Simulation summary

When tetragonal Hf2ZrPd2 in P4/mbm, no. 127 is calculated with r²SCAN, the plasma frequency is 2.52 eV, the rms Fermi velocity is 2.54 ×10⁵ m/s, the resistivity times mean free path is 21.7 ×10⁻¹⁶ Ω m², the lowest plasma frequency is 2.28 eV, the highest plasma frequency is 2.95 eV and the resistivity times mean free path along best axis is 16.4 ×10⁻¹⁶ Ω m².
We ran r²SCAN on tetragonal NbPt4Be3 in P4/mmm, no. 123 and found that its plasma frequency is 5.54 eV, its rms Fermi velocity is 7.59 ×10⁵ m/s, its resistivity times mean free path is 13.8 ×10⁻¹⁶ Ω m², its lowest plasma frequency is 4.95 eV, its highest plasma frequency is 5.81 eV and its resistivity times mean free path along best axis is 12.0 ×10⁻¹⁶ Ω m².
When orthorhombic NiIrSi2 in Pmc21, no. 26 is calculated with r²SCAN, the plasma frequency is 3.69 eV, the rms Fermi velocity is 4.70 ×10⁵ m/s, the resistivity times mean free path is 17.7 ×10⁻¹⁶ Ω m², the lowest plasma frequency is 2.57 eV, the highest plasma frequency is 4.20 eV and the resistivity times mean free path along best axis is 12.8 ×10⁻¹⁶ Ω m².
When orthorhombic Sc2ZrFe4Ge4 in Immm, no. 71 is calculated with r²SCAN, the plasma frequency is 1.46 eV, the rms Fermi velocity is 1.63 ×10⁵ m/s, the resistivity times mean free path is 40.1 ×10⁻¹⁶ Ω m², the lowest plasma frequency is 1.13 eV, the highest plasma frequency is 1.72 eV and the resistivity times mean free path along best axis is 30.8 ×10⁻¹⁶ Ω m².
When tetragonal Sr4Ta3O10 in I4/mmm, no. 139 is calculated with r²SCAN, the plasma frequency is 3.73 eV, the rms Fermi velocity is 5.72 ×10⁵ m/s, the resistivity times mean free path is 21.1 ×10⁻¹⁶ Ω m², the lowest plasma frequency is 1.75 eV, the highest plasma frequency is 4.40 eV and the resistivity times mean free path along best axis is 16.1 ×10⁻¹⁶ Ω m².
We ran r²SCAN on orthorhombic V6Mn5Ni in Immm, no. 71 and found that its plasma frequency is 4.22 eV, its rms Fermi velocity is 3.79 ×10⁵ m/s, its resistivity times mean free path is 11.8 ×10⁻¹⁶ Ω m², its lowest plasma frequency is 4.16 eV, its highest plasma frequency is 4.26 eV and its resistivity times mean free path along best axis is 10.8 ×10⁻¹⁶ Ω m².
We ran r²SCAN on orthorhombic Sc2ZrAg in Imm2, no. 44 and found that its plasma frequency is 2.64 eV, its rms Fermi velocity is 2.97 ×10⁵ m/s, its resistivity times mean free path is 22.7 ×10⁻¹⁶ Ω m², its lowest plasma frequency is 1.78 eV, its highest plasma frequency is 3.33 eV and its resistivity times mean free path along best axis is 15.2 ×10⁻¹⁶ Ω m².
We ran r²SCAN on orthorhombic PrPtGa in Pnma, no. 62 and found that its plasma frequency is 3.43 eV, its rms Fermi velocity is 4.15 ×10⁵ m/s, its resistivity times mean free path is 18.8 ×10⁻¹⁶ Ω m², its lowest plasma frequency is 2.82 eV, its highest plasma frequency is 3.85 eV and its resistivity times mean free path along best axis is 15.2 ×10⁻¹⁶ Ω m².
When orthorhombic Mg8IrZn2 in Imm2, no. 44 is calculated with r²SCAN, the plasma frequency is 5.38 eV, the rms Fermi velocity is 7.89 ×10⁵ m/s, the resistivity times mean free path is 14.2 ×10⁻¹⁶ Ω m², the lowest plasma frequency is 4.55 eV, the highest plasma frequency is 5.86 eV and the resistivity times mean free path along best axis is 11.8 ×10⁻¹⁶ Ω m².
When Y5Sc in Cm is calculated with r²SCAN, the plasma frequency is 2.62 eV, the rms Fermi velocity is 3.13 ×10⁵ m/s, the resistivity times mean free path is 23.9 ×10⁻¹⁶ Ω m², the lowest plasma frequency is 2.31 eV, the highest plasma frequency is 2.93 eV and the resistivity times mean free path along best axis is 19.9 ×10⁻¹⁶ Ω m².
When orthorhombic Cs2NaSnSb2 in Ibam, no. 72 is calculated with r²SCAN+rVV10, the plasma frequency is 1.75 eV, the rms Fermi velocity is 4.45 ×10⁵ m/s, the resistivity times mean free path is 73.4 ×10⁻¹⁶ Ω m², the lowest plasma frequency is 0.23 eV, the highest plasma frequency is 2.66 eV and the resistivity times mean free path along best axis is 33.0 ×10⁻¹⁶ Ω m².
We ran r²SCAN on cubic PdPtZnIn in F-43m, no. 216 and found that its plasma frequency is 7.94 eV, its rms Fermi velocity is 10.5 ×10⁵ m/s and its resistivity times mean free path is 8.36 ×10⁻¹⁶ Ω m².
When CaCo4B4 in P42/n is calculated with r²SCAN, the plasma frequency is 2.05 eV, the rms Fermi velocity is 2.40 ×10⁵ m/s, the resistivity times mean free path is 30.1 ×10⁻¹⁶ Ω m², the lowest plasma frequency is 1.16 eV, the highest plasma frequency is 3.14 eV and the resistivity times mean free path along best axis is 13.2 ×10⁻¹⁶ Ω m².
We ran r²SCAN+rVV10 on Y6GeTe3S2 in C2/m and found that its plasma frequency is 3.49 eV, its rms Fermi velocity is 5.63 ×10⁵ m/s, its resistivity times mean free path is 23.4 ×10⁻¹⁶ Ω m², its lowest plasma frequency is 2.41 eV, its highest plasma frequency is 3.95 eV and its resistivity times mean free path along best axis is 18.4 ×10⁻¹⁶ Ω m².
When monoclinic Zr2RhGe2 in C2/m, no. 12 is calculated with r²SCAN, the plasma frequency is 2.84 eV, the rms Fermi velocity is 3.71 ×10⁵ m/s, the resistivity times mean free path is 24.0 ×10⁻¹⁶ Ω m², the lowest plasma frequency is 2.52 eV, the highest plasma frequency is 3.33 eV and the resistivity times mean free path along best axis is 18.5 ×10⁻¹⁶ Ω m².
We ran r²SCAN on orthorhombic zirconium ruthenium phosphide in Pnma, no. 62 and found that its plasma frequency is 2.92 eV, its rms Fermi velocity is 2.88 ×10⁵ m/s, its resistivity times mean free path is 17.6 ×10⁻¹⁶ Ω m², its lowest plasma frequency is 2.59 eV, its highest plasma frequency is 3.35 eV and its resistivity times mean free path along best axis is 14.4 ×10⁻¹⁶ Ω m².
When trigonal Li2Ba3TaO6 in P-3m1, no. 164 is calculated with r²SCAN, the plasma frequency is 1.27 eV, the rms Fermi velocity is 2.92 ×10⁵ m/s, the resistivity times mean free path is 93.7 ×10⁻¹⁶ Ω m², the lowest plasma frequency is 0.61 eV, the highest plasma frequency is 1.49 eV and the resistivity times mean free path along best axis is 69.4 ×10⁻¹⁶ Ω m².
We ran r²SCAN on hexagonal CaPt2In in P63/mmc, no. 194 and found that its plasma frequency is 4.98 eV, its rms Fermi velocity is 6.92 ×10⁵ m/s, its resistivity times mean free path is 14.9 ×10⁻¹⁶ Ω m², its lowest plasma frequency is 4.17 eV, its highest plasma frequency is 5.34 eV and its resistivity times mean free path along best axis is 13.4 ×10⁻¹⁶ Ω m².
We ran r²SCAN+rVV10 on orthorhombic YTe2Se in Cmcm, no. 63 and found that its plasma frequency is 6.63 eV, its rms Fermi velocity is 17.3 ×10⁵ m/s, its resistivity times mean free path is 19.4 ×10⁻¹⁶ Ω m², its lowest plasma frequency is 0.41 eV, its highest plasma frequency is 8.31 eV and its resistivity times mean free path along best axis is 12.4 ×10⁻¹⁶ Ω m².
When monoclinic Ba5In4 in C2/m, no. 12 is calculated with r²SCAN, the plasma frequency is 1.99 eV, the rms Fermi velocity is 2.97 ×10⁵ m/s, the resistivity times mean free path is 38.9 ×10⁻¹⁶ Ω m², the lowest plasma frequency is 1.82 eV, the highest plasma frequency is 2.28 eV and the resistivity times mean free path along best axis is 32.8 ×10⁻¹⁶ Ω m².
We ran r²SCAN on tetragonal AgGaAl6 in P4/mmm, no. 123 and found that its plasma frequency is 9.83 eV, its rms Fermi velocity is 12.6 ×10⁵ m/s, its resistivity times mean free path is 6.71 ×10⁻¹⁶ Ω m², its lowest plasma frequency is 9.29 eV, its highest plasma frequency is 10.09 eV and its resistivity times mean free path along best axis is 6.39 ×10⁻¹⁶ Ω m².
When Sc5Ni2Al4 in Pbam is calculated with r²SCAN, the plasma frequency is 3.09 eV, the rms Fermi velocity is 3.28 ×10⁵ m/s, the resistivity times mean free path is 19.1 ×10⁻¹⁶ Ω m², the lowest plasma frequency is 1.61 eV, the highest plasma frequency is 4.37 eV and the resistivity times mean free path along best axis is 11.5 ×10⁻¹⁶ Ω m².
We ran r²SCAN on Ba2Au4SnGe3 in P-4m2 and found that its plasma frequency is 4.63 eV, its rms Fermi velocity is 7.02 ×10⁵ m/s, its resistivity times mean free path is 16.6 ×10⁻¹⁶ Ω m², its lowest plasma frequency is 3.48 eV, its highest plasma frequency is 5.11 eV and its resistivity times mean free path along best axis is 13.4 ×10⁻¹⁶ Ω m².
When Sc4AuC2 in Cmcm is calculated with r²SCAN, the plasma frequency is 1.75 eV, the rms Fermi velocity is 1.88 ×10⁵ m/s, the resistivity times mean free path is 35.0 ×10⁻¹⁶ Ω m², the lowest plasma frequency is 1.08 eV, the highest plasma frequency is 2.50 eV and the resistivity times mean free path along best axis is 20.8 ×10⁻¹⁶ Ω m².